DFT results

We ran DFT (r2SCAN) on Ga27SiAs26 (F-43m) and found that its ρ is 5.22 g/cm³, its energy relative to competing phases is 12 meV atom⁻¹, its atomization energy per atom is 3.31 eV atom⁻¹ and its density of states at the Fermi energy is 0.13 per eV per atom.
We ran DFT (r2SCAN) on Y2Ir2Ga (Immm) and found that its ρ is 10.44 g/cm³, its energy relative to competing phases is -21 meV atom⁻¹, its atomization energy per atom is 6.01 eV atom⁻¹ and its density of states at the Fermi energy is 0.50 per eV per atom.
We ran r2SCAN+rVV10 on Ni and found that its ρ is 9.36 g/cm³, its energy relative to competing phases is 0 meV atom⁻¹, its atomization energy per atom is 4.91 eV atom⁻¹ and its density of states at the Fermi energy is 1.16 per eV per atom. In experiments on it, the density is 8.9 g/cm³ (fcc, 298 K) and the cohesive energy is 4.46 eV per atom (heat of atomization).
When L21 Cu2ZrAl is calculated with r2SCAN+rVV10, the ρ is 6.88 g/cm³, the energy relative to competing phases is 7 meV atom⁻¹, the atomization energy per atom is 4.89 eV atom⁻¹ and the density of states at the Fermi energy is 0.30 per eV per atom.